| formula | system | functional | remark | result |
|---|---|---|---|---|
| α-cristobalite SiO2(101) with 4.9 single silanols per nm² | etch step (*O)3Si(OH) + HF(g) + NH3(g) → (*O)2SiF(OH) + *OH + NH3(g) (HF breaking the Si-O back bond, with NH3 as the proton's relay), 1.63 nm² cell | ωB97M-V//r²SCAN+rVV10 | not checked against measurements; the product is barely a minimum | reaction energy before product desorption, relative to the separated reactants -0.57 eV |
| β-Si$_3$N$_4$(10$\bar{1}$0) (NH$_2$: 4.5 nm⁻², NH: 4.5 nm⁻²) | etch step (*N)2SiF2 + HCl(g) → (*N)SiClF2 + *NH (HCl breaking the Si-N back bond; once the site has reacted with 1 HF), simulation cell of 1.32 nm² | RPBE//r²SCAN+rVV10 | not checked against measurements | product energy relative to the separated reactants 0.02 eV |
| surface step dmap* + CH$_3$CH$_2$OH* → Hdmap* + CH$_3$CH$_2$O* over the (111) facet of Ni | Hdmap: 1-dimethylamino-2-propanol, dmap: 1-dimethylamino-2-propoxide | r²SCAN+rVV10//rev-vdW-DF2 | not checked against measurements | energy change of the surface reaction, each species adsorbed on its own 0.37 eV |
| Ge(111), with one H on each top Ge atom | etch step (*Ge)SiI3 → *GeI + SiI2(g) (SiI2 leaving), 1.25 nm² cell | HSE06-D3(BJ)//r²SCAN+rVV10 | not checked against measurements | ΔE (adsorbed products, before desorption) 1.12 eV |
| ZnF2(110) | ligand transfer F* + AlCl(CH3)2 → Cl* + AlF(CH3)2, which hands Cl to a top Zn atom (originally bonded to 5 F; already with 1 Cl in place of as many F), 1.65 nm² cell | HSE06-D3(BJ)//r²SCAN+rVV10 | not checked against measurements | ΔE (separated reactants → separated products, most stable surface structure found) -0.53 eV |
| CuCl(110) | ligand transfer Cl* + Si(CH3)3(NMe2) → NMe2* + SiCl(CH3)3, which hands NMe2 to a top Cu atom (originally bonded to 3 Cl), surface area of 1.60 nm² per cell | HSE06-D3(BJ)//r²SCAN+rVV10 | not checked against measurements; other bonds change too; the product has a lower form; the whole slab distorted, so it may not be the real surface | energy change of reaction, separated reactants to products after desorption 2.50 eV; desorption energy of the volatile product 1.18 eV |
| Si(100)-(2×1) surface with every surface dimer terminated by one F per atom | etch step (*Si)2(*SiF)SiF + Br(g) → (*Si)2SiBrF + *SiF• (Br• breaking the Si-Si dimer bond), surface area of 1.18 nm² per cell | RPBE//r²SCAN+rVV10 | not checked against measurements; without the halogen atom's spin-orbit coupling | reaction energy relative to the separated reactants -1.10 eV |
| decomposition of surface-bound N$_2$H$_4$ to surface-bound NH$_2$NH and H on Mo(110) with 1.1 coadsorbed C$_6$H$_6$ per nm² | in-plane cell area 1.75 nm² | rev-vdW-DF2 | not checked against measurements | energy change of the surface reaction, each species adsorbed on its own -1.40 eV |
| surface reaction Al(CH$_3$)$_3$(ads) → Al(CH$_3$)$_2$(ads) + CH$_3$(ads) on Al/Ni-terminated NiAl(110) with preadsorbed Ni at a coverage of 22.4 nm⁻² | in-plane cell area 0.94 nm² | RPBE//rev-vdW-DF2 | this method puts whole depositions too far uphill; the surface itself rearranges; the program warned about an electronic state; the layer rearranges into a higher form than its reference, and a lower one may exist; an adsorbed state may be short-lived; the layer rearranges into a lower form than its reference | energy change of the surface reaction, each species adsorbed on its own 0.06 eV |
| amorphous-phase InGaZnO$_4$ | reaction Ga-O + HBr → Ga-Br + H-O of one molecule with one Ga-O bond, typical Ga–O bond 1.89 Å, attacked Ga with 5 O, leaving O bonded to 2 Ga, 1 Zn and 1 In, angles to the bond 97°, 99° and 136° | rev-vdW-DF2 on r²SCAN+rVV10 geometries | the same calculation in r2SCAN+rVV10 missed its lab check on reaction energies; a learned potential made the glass; other bonds change too; the search is unsure in glasses with a metal; the molecule falls apart with no barrier; the attacked bond doesn't fully break; includes a lasting rearrangement of the glass | E(product) − E(empty glass) − E(free molecule) 1.24 eV |
| reaction Hf(MeCp)2(CH3)* → Hf(MeCp)(CH3)* + (MeCp)* on Hf/N-terminated HfN(100) | - | optB88-vdW//rev-vdW-DF2 | this method puts whole depositions too far uphill | energy change of the surface reaction, each species adsorbed on its own -0.69 eV |
| bare TiN(100) surface | etch step XeF2(g) → 2 F (each on 1 Ti) + Xe (near the surface, with no covalent bond to it) (XeF2 breaking its Xe-F bond), surface area of 1.16 nm² per cell | r²SCAN+rVV10 | not checked against measurements | reaction energy relative to the separated reactants -8.19 eV |